| Formula | Case | Method | Remark | Result |
|---|---|---|---|---|
| free-standing (-111) slab of monoclinic (P21/c) Hf0.5Zr0.5O2 with 6 cation layers | Hf and Zr in alternate planes, bare, doped with 1 La for Hf and 1 F for O per 44 Å² cell, dopants in the middle layers | PBEsol on r2SCAN+rVV10 geometries | not checked against measurements | La solution energy with hexagonal La2O3 and HF as sources and monoclinic HfO2 and H2O as sinks 0.123 eV per La; absolute change in vacuum-level offset upon doping 0.33 eV |
| a free-standing (101) film of 6 cation layers cut from tetragonal (P42/nmc) ZrO2 | indexed on a 3.6 × 3.6 × 5.2 Å cell, bare, doped with 1 La for Zr and 1 F for O per 45 Å² cell, dopants in the second cation layer | one-shot HSE06 on r2SCAN+rVV10 orbitals and geometries | not checked against measurements | La solution energy with hexagonal La2O3 and HF as sources and monoclinic ZrO2 and H2O as sinks -1.185 eV per La |